With HSE06, we obtain for GeHf₂C₃ (No. 156) a calculated minimum direct band gap of 1.396 eV. With EAM (force field), we obtain for D022 TaAl3 (I4/mmm) (remark: without LO-TO splitting) a maximum zone-center phonon frequency (no LO-TO splitting) of 277 cm⁻¹. Calculations on Mn₅Os (No. 65) with r2SCAN (remark: doubtful: it relaxed to a cell whose proportions differ from the given one's by over 8%; without LO-TO splitting) yield a maximum zone-center phonon frequency (no LO-TO splitting) of 278 cm⁻¹. Calculations on Hg₈S₃SeTe₄ (No. 156) with r2SCAN yield a cell volume per atom of 31.1 Å³/atom. Calculations on MoMnAl (No. 107) with LDA yield a cell volume per atom of 12.9 Å³/atom. Calculations on NaRhTe2 (R-3m) with PBEsol (remark: doubtful: the gap is so narrow that the bands may be inverted) yield an electron band mass of 0.18 m_e. Calculations on SrCoRuGe2 (I-4m2) with HSE06 yield a cell volume per atom of 18.3 Å³/atom. Calculations on Ag₂CrInO₄ (No. 12) with r2SCAN (remark: not the ground state) yield a highest spin moment of any atom of 2.628 Bohr magnetons.